Simulation summary

crystal; space group; system; theory; remark; result
HfO2; Pca2_1, No. 29; N_O, O site in a shell of 3 Hf, mean radius 2.10 Å, charge states +2 and +1 with net moments of 1 μB and 0 μB respectively, the +2 state being metastable; HSE06; such energies were too low in their lab check; "vertical photoluminescence energy for electron capture at charge +2 3.12 eV; optical ionization energy (vertical) for electron detrapping from charge +1 5.91 eV; Eem for hole capture at q = +1 (vertical, if radiative) 0.18 eV; vertical photoionisation energy for hole release from charge state +2 2.97 eV"
4H-SiC; P6_3mc, No. 186; H_i-Cl_C pair, at the k site of C, total magnetic moment 0 μ_B for q = +2 and 1 μ_B for q = +1; HSE06; such energies were too low in their lab check; "vertical photoluminescence energy for electron capture at charge +2 0.50 eV; optical ionization energy (vertical) for electron detrapping from charge +1 1.54 eV; Eem for hole capture at q = +1 (vertical, if radiative) 1.60 eV; vertical photoionisation energy for hole release from charge state +2 2.64 eV"
ZrHfO4; Pc, No. 7; N_O, O site, CN = 2 Hf + 1 Zr, ⟨d⟩ = 2.11 Å, M = 1 μB (q = +2) and 0 μB (q = +1), metastable geometry for q = +2; HSE06; "the host also self-traps holes; such energies were too low in their lab check"; "Eem for hole capture at q = +1 (vertical, if radiative) 0.27 eV; vertical photoionisation energy for hole release from charge state +2 3.02 eV"
monoclinic ZrO2; P2_1/c, No. 14; As_O, at the O site with 4 Zr neighbors (average distance 2.21 Å), spin moment 1 μB in the +4 charge state and 0 μB in the +3 charge state; r²SCAN; "it has rearranged away from the named sites; one charge is never the lowest (negative U); the host also self-traps holes; such energies were too low in their lab check"; "Eem for hole capture at q = +3 (vertical, if radiative) 0.19 eV; vertical photoionisation energy for hole release from charge state +4 1.77 eV"
HfSiO4; I4_1/amd, No. 141; Cu_Hf, spin-polarized, total moment 3 μB at charge state 0 and 2 μB at charge state -1; r²SCAN; "the same atoms are lower as another defect; the spin is unsure; such energies were too low in their lab check"; "vertical photoluminescence energy for electron capture at charge 0 4.96 eV; vertical photoionisation energy for hole release from charge state 0 1.03 eV"
ZnO; -; V_Zn-V_O pair, spin-polarized, total moment 1 μB at charge state +1 and 0 μB at charge state 0; r²SCAN; "one charge would lose its carrier to a band; such energies were too low in their lab check"; "vertical photoluminescence energy for electron capture at charge +1 0.99 eV; vertical photoionisation energy for hole release from charge state +1 0.26 eV"
CuAu-type GaInAs2; -; Ti_Ga, spin-polarized, total moment 0 μB at charge state +1 and 1 μB at charge state 0; HISS; "a lower electronic state was found; one charge would lose its carrier to a band; such values missed their lab check"; "vertical photoluminescence energy for electron capture at charge +1 0.81 eV; vertical photoionisation energy for hole release from charge state +1 0.13 eV"
theta-Al2O3; C2/m; vacancy of Al, on the Al site with 4 O neighbours at a mean 1.77 Å, net spin 3 μB at charge 0 and 2 μB at charge -1; HSE06; "the spin is unsure; such energies were too low in their lab check"; "vertical photoluminescence energy for electron capture at charge 0 3.88 eV; vertical photoionisation energy for hole release from charge state 0 2.70 eV"